First-principles data

PET-OMAD-S (machine-learned potential) predicts that K2NaLiSSe (Pmm2) has a mixing enthalpy with respect to P4mm K₂Li₂SSe and P4mm K₂Na₂SSe of 26.80 meV per atom.
LDA predicts that Li₃NaK₄S₂Se₂ (Fmm2, No. 42) has a mixing enthalpy with respect to P4mm K₂Li₂SSe and P4mm K₂Na₂SSe of 14.40 meV per atom.